DFT results

Sr6CuAg2 in C2/m by r²SCAN => unscreened Drude plasma frequency ħω_p 2.78 eV, minimum Drude plasma frequency over polarization directions 2.67 eV, first (lowest) plasmon energy 4.47 eV, extent of the optically clear region above the plasmon energy 0.00 eV, Q_LSP (−ε′/ε″) at 633 nm 1.6, αs (opaque sample) 32 %
FeCuAl2 in P4/mmm by r²SCAN => unscreened Drude plasma frequency ħω_p 4.28 eV, minimum Drude plasma frequency over polarization directions 4.15 eV, first (lowest) plasmon energy 18.06 eV, Q_LSP (−ε′/ε″) at 633 nm 0.23, αs (opaque sample) 43 %, daylight transmittance of a 10 nm film 29 %
V2Ru3 in I4/mmm by r²SCAN => unscreened Drude plasma frequency ħω_p 3.49 eV, minimum Drude plasma frequency over polarization directions 2.27 eV, first (lowest) plasmon energy 10.63 eV, αs (opaque sample) 33 %, daylight transmittance of a 10 nm film 7 %, energy width ΔE of the hyperbolic window 0.00 eV
V4WRu in Cmmm by r²SCAN => unscreened Drude plasma frequency ħω_p 5.64 eV, minimum Drude plasma frequency over polarization directions 5.09 eV, first (lowest) plasmon energy 10.84 eV, αs (opaque sample) 35 %, daylight transmittance of a 10 nm film 11 %, energy width ΔE of the hyperbolic window 0.00 eV
DyNiC2 in Amm2 by r²SCAN => unscreened Drude plasma frequency ħω_p 3.24 eV, minimum Drude plasma frequency over polarization directions 1.96 eV, first (lowest) plasmon energy 16.66 eV, onset of interband transitions 0.41 eV, αs (opaque sample) 57 %, daylight transmittance of a 10 nm film 34 %
InGa6 in P4/nbm by r²SCAN => unscreened Drude plasma frequency ħω_p 6.11 eV, minimum Drude plasma frequency over polarization directions 5.90 eV, first (lowest) plasmon energy 13.26 eV, Q_LSP (−ε′/ε″) at 633 nm 1.4, αs (opaque sample) 15 %, daylight transmittance of a 10 nm film 8 %
La2Rh3CuP4 in P-4m2 by r²SCAN => unscreened Drude plasma frequency ħω_p 4.02 eV, minimum Drude plasma frequency over polarization directions 2.17 eV, first (lowest) plasmon energy 16.53 eV, Q_LSP (−ε′/ε″) at 633 nm 0.04, αs (opaque sample) 47 %, daylight transmittance of a 10 nm film 43 %
SrGaSn in P-6m2 by r²SCAN => unscreened Drude plasma frequency ħω_p 4.47 eV, minimum Drude plasma frequency over polarization directions 3.10 eV, first (lowest) plasmon energy 11.99 eV, onset of interband transitions 0.54 eV, αs (opaque sample) 52 %, daylight transmittance of a 10 nm film 25 %
Sr3InGaSi2 in Imm2 by r²SCAN => unscreened Drude plasma frequency ħω_p 2.43 eV, minimum Drude plasma frequency over polarization directions 0.96 eV, first (lowest) plasmon energy 0.70 eV, onset of interband transitions 0.59 eV, extent of the optically clear region above the plasmon energy 0.00 eV, αs (opaque sample) 59 %
Ti2MoTc3 in P4/mmm by r²SCAN => unscreened Drude plasma frequency ħω_p 5.58 eV, minimum Drude plasma frequency over polarization directions 5.13 eV, first (lowest) plasmon energy 11.05 eV, Q_LSP (−ε′/ε″) at 633 nm 0.07, αs (opaque sample) 37 %, daylight transmittance of a 10 nm film 15 %
VNi2Al5 in I4/mmm by r²SCAN => unscreened Drude plasma frequency ħω_p 3.88 eV, minimum Drude plasma frequency over polarization directions 2.90 eV, first (lowest) plasmon energy 17.83 eV, αs (opaque sample) 46 %, daylight transmittance of a 10 nm film 19 %, energy width ΔE of the hyperbolic window 0.00 eV
Zr2Ti5NbCo2 in P4/mbm by r²SCAN => unscreened Drude plasma frequency ħω_p 3.07 eV, minimum Drude plasma frequency over polarization directions 1.91 eV, first (lowest) plasmon energy 16.97 eV, Q_LSP (−ε′/ε″) at 633 nm 0.08, αs (opaque sample) 37 %, daylight transmittance of a 10 nm film 17 %